Calculated properties

With DFT-r2SCAN, we obtain for cubic HfB12 in No. 225 a reflectance (λ = 450 nm) of 29 %, a reflectance (λ = 550 nm) of 17 %, a reflectance (λ = 633 nm) of 45 % and a reflectance (λ = 650 nm) of 55 %. With r2SCAN+rVV10, we obtain for hexagonal Sr3InO in No. 194 a reflectance (λ = 450 nm) of 33 %, a reflectance (λ = 550 nm) of 52 %, a reflectance (λ = 633 nm) of 50 % and a reflectance (λ = 650 nm) of 48 %.